formula	symmetry	system	method	remark	result
B2NP	No. 156	-	WC	doubtful: it includes the strain energy of another functional's geometry	enthalpy of formation -0.3 eV per atom
GaBP2	No. 115	cadmium-on-gallium substitution, 1/8 substitution	GGA-PBE	-	substitution energy E_sub 1.7 eV
RuSi	No. 19	gallium-on-silicon substitution, +1.5% biaxial strain in the (001) plane, 1/16 doping	r2SCAN+D3(BJ)-ATM	-	calculated E_LUMO − E_HOMO 0.000 eV
CsI	-	(110) film, about 10 Å thick, with K for the outermost Cs	r²SCAN	-	EA 1.9 eV